We ran DFT-r2SCAN on Mg2IrTcO6 in Pc and found that its shear modulus G is 79 GPa and its elastic modulus is 210 GPa.

When MoGe in Pnma is calculated with DFT-r2SCAN, the shear modulus G is 93 GPa and the elastic modulus is 238 GPa.

When ScRhAl2 in Cmcm is calculated with DFT-PBEsol, the shear modulus G is 44 GPa and the elastic modulus is 118 GPa.

When Pd2CuSn in P4/mmm is calculated with DFT-r2SCAN, the shear modulus G is 50 GPa and the elastic modulus is 135 GPa.

We ran DFT-PBEsol on BaGa3AlThN6 in P1 and found that its shear modulus G is 54 GPa and its elastic modulus is 143 GPa.

When Cu2Ta4O11 in P21/c is calculated with r2SCAN+U, the shear modulus G is 50 GPa and the elastic modulus is 139 GPa.

We ran DFT-r2SCAN on β-SrSi2 in I41/amd and found that its shear modulus G is 42 GPa and its elastic modulus is 101 GPa.

We ran DFT-PBEsol on Tc6GeSi in P4/mmm and found that its shear modulus G is 128 GPa and its elastic modulus is 335 GPa.

When SnReO3 in R-3 is calculated with r2SCAN+rVV10, the shear modulus G is 44 GPa and the elastic modulus is 103 GPa.

We ran r2SCAN+U on Nb4VO5 in R-3m and found that its shear modulus G is 134 GPa and its elastic modulus is 330 GPa.

We ran r2SCAN+rVV10 on NaAgGaAlO4 in P2/m and found that its shear modulus G is 61 GPa and its elastic modulus is 162 GPa.

When Ni2ThSe4 in I41/a is calculated with DFT-r2SCAN, the shear modulus G is 23 GPa and the elastic modulus is 63 GPa.